Computed values

We ran RPBE on rescaled rev-vdW-DF2 geometries on a layer of N adatoms on Al-terminated NiAl(100) (4.5 nitrogen atoms per square nanometer) (remark: the same calculation in rev-vdW-DF2 missed its lab check on pure metals; the clean slab may be magnetic) and found that its mean adsorption energy per N atom (N taken from gaseous NH3 minus 3/2 H2, negative if exothermic) is -0.05 eV.
We ran rev-vdW-DF2 on a layer of atomic N on the Ni/Si-terminated NiSi(010) surface (axes b < a < c, 10.4 N atoms/nm²) (remark: this method missed its lab check on pure metals) and found that its mean adsorption energy per N atom (N taken from gaseous NH3 minus 3/2 H2, negative if exothermic) is 0.21 eV.
We ran rev-vdW-DF2 on a layer of atomic N on the Si-terminated TaSi2(10-12) surface (9.8 N atoms/nm²) (remark: this method missed its lab check on pure metals; the layer reconstructs the surface, and other reconstructions may be lower) and found that its mean adsorption energy per N atom (N taken from gaseous NH3 minus 3/2 H2, negative if exothermic) is -0.13 eV.
When a layer of N adatoms on Co/Si-terminated CoSi(100) (5.1 nitrogen atoms per square nanometer) is calculated with r2SCAN+rVV10 on rescaled rev-vdW-DF2 geometries (remark: the same calculation in rev-vdW-DF2 missed its lab check on pure metals; the slab may have a lower magnetic state; the clean slab may be magnetic; metastable, as a structure with two adatoms bonded lies lower), the mean adsorption energy per N atom (N taken from gaseous NH3 minus 3/2 H2, negative if exothermic) is 1.00 eV.